Simulation summary

| compound | space group | theory | magnetization M [μ_B/atom] |
|---|---|---|---|
| monoclinic Bi₂Hg₃S₂Cl₈ | #12 | r²SCAN+rVV10 | 0.00 |